RbMgRhCl6 [P312]
functional: GW (G0W0@HSE06)
calculated energy gap: 5.03 eV

1T-SnSe2 [P-3m1]
functional: LDA
calculated energy gap: 0.49 eV
experiment: band gap 1.0 eV

paratellurite (O₂Te)
functional: TASK
calculated energy gap: 4.08 eV
experiment: optical gap 3.75 eV (α)

half-Heusler LiZnAs [F-43m]
functional: r²SCAN
calculated energy gap: 1.23 eV
experiment: band gap 1.51 eV

L12 TiAl3 [Pm-3m], +0.5% uniaxial strain along [110]
functional: HSE06
calculated energy gap: 0.00 eV
experiment: unstrained TiAl3 (phase not stated): band gap 0 eV (metallic, no gap)

Al₃Ir₂PdZr₃ [P-62m]
functional: OFR2
calculated energy gap: 0.00 eV

V6Mo [R-3]
functional: BEEF-vdW
calculated energy gap: 0.00 eV

Mg4Te3S [Cm]
functional: TASK
calculated energy gap: 3.97 eV